{"compound": "VZn3Pt5", "space_group": "Imm2", "method": "GGA-PBEsol", "remark": "doubtful: the cell and its end members may not have kept one structure", "enthalpy of mixing ΔH_mix from the I4/mmm end members VZn8 and VPt8 [meV per atom]": -235.0}